Calculated properties

When a surface Zr atom (bonded to 6 O, and to N of the adsorbate; 0.9 Å below the adsorbate-free surface's top heavy atom; one of 2 alike) beside intact adsorbed Sn(NMe2)4 on bare monoclinic ZrO2(-111) (coverage 0.75 per nm²) is calculated with r²SCAN ΔSCF on r²SCAN+rVV10 geometries (remark: its lab check passed, but had no case like this; less sure for a transition metal in a compound), the initial-state Zr 3d5/2 chemical shift referenced to the substrate signal is -0.25 eV.